w-GaN:Y with Y at 16.7% of cation sites, (0001) film at -1% biaxial strain, one quasi-random Ga40Y8N48 cell by r2SCAN+rVV10 (remark: not checked against measurements) → longitudinal bulk acoustic wave velocity along the c axis, open circuit 7.25 km/s
gaseous AsCl2⁻, singlet, anion of: arsenic dichloride by r2SCAN-D4//ωB97X-D3(BJ) (remark: a ground state's spin is unsure) → ΔE_elec(triplet − singlet) -0.04 eV